First-principles data

When CaFe2O4-type strontium yttrium oxide (ion: O, by: vacancy, directions: 3) is calculated with r2SCAN (on a learned potential's structures, which DFT didn't relax again where its forces were small, with any size correction from that potential's own relaxations), the 3D O vacancy migration barrier is 1.37 eV.
When lithium calcium silicate (Li2CaSiO4) (space group I-42m) is calculated with DFT-HSE06, the calculated minimum direct band gap is 7.72 eV.
When IrNdI (space group R-3m) is calculated with rev-vdW-DF2, the formation energy is -1.07 eV atom⁻¹.
We ran r2SCANh on NaAg15Al16Se8S24 (space group P1) and found that its formation energy is -0.94 eV atom⁻¹.